the reaction Ru(acac)2(CO)2* → Ru(CH3C(O)CHC(CH2)O)(acac)(CO)2* + H* on Ru(0001) precovered with 12.6 Si per nm², 1.59 nm² cell, acac: acetylacetonate by RPBE//rev-vdW-DF2 (remark: the layer has a lower arrangement that the search missed; the search may have missed a lower arrangement of the layer; DFT didn't follow the whole path; it binds differently on the clean surface) => TS energy shift, covered minus clean surface, gas-referenced 1.96 eV